Computed values

| Compound | System | Functional | Remark | E_mig for diffusion along [0 1 0] [eV] |
|---|---|---|---|---|
| yttrium trifluoride | Li diffusing interstitially, orthorhombic, +1 charge state | RPA+ on r2SCAN's orbitals | this method missed its lab check | 1.13 |